a-SiO2 (4.1 OH/nm²), band of the symmetric Si-C stretch of CH3 bonded to Si (mixed with the motion of the slab's own bonds; one mode per cell) at the reacting site after the step O-H* + SiMe3(OEt) → O-SiMe2(OEt)* + CH4, cell area 1.5 nm² / r2SCAN+rVV10 (remark: one small patch, and a learned potential made the glass; the product may have lower forms; less sure, as it couples to atoms that were held) / contribution of the assigned motion to the band 13 %